First-principles data

Task: estimate the PBE result for TiAu₂ (space group I4/mmm).
Answer: N(E) within ~0.2 eV of E_F 0.585 states/eV per atom, average electron speed at the Fermi level 2.339 10⁵ m/s, spin polarization near the Fermi level 43.63 % and maximum spin magnetic moment on a single atom 0.275 μB

Task: estimate the PBE result for AuAgPb₃ (space group C2).
Answer: N(E) within ~0.2 eV of E_F 0.436 states/eV per atom

Q: What does PBEsol give for Zr₃P₂S₃ (space group P-62m)?
A: The N(E) within ~0.2 eV of E_F is 0.206 states/eV per atom.

Task: estimate the r2SCAN result for C15 HfV₂.
Answer: N(E) within ~0.2 eV of E_F 2.411 states/eV per atom

Task: estimate the BLYP result for B₂NP (space group R-3m).
Answer: N(E) within ~0.2 eV of E_F 0.295 states/eV per atom and average electron speed at the Fermi level 8.753 10⁵ m/s

Task: estimate the LDA result for WNb (space group Cmmm).
Answer: N(E) within ~0.2 eV of E_F 0.566 states/eV per atom and average electron speed at the Fermi level 8.214 10⁵ m/s

Q: What does LDA (VWN) give for CuAu-ordered Ga₂AsSb (space group P-4m2) (lattice parameters set to In₂AsSb values)?
A: The N(E) within ~0.2 eV of E_F is 0.471 states/eV per atom.

Q: What does PBEsol give for Ti₃VAl₂C₂ (space group P3m1) (+1% (0001) biaxial strain)?
A: The N(E) within ~0.2 eV of E_F is 0.441 states/eV per atom, the energy relative to the unstrained structure is 2.495 meV/atom and the avg. in-plane stress (+ = tension) is 3.021 GPa.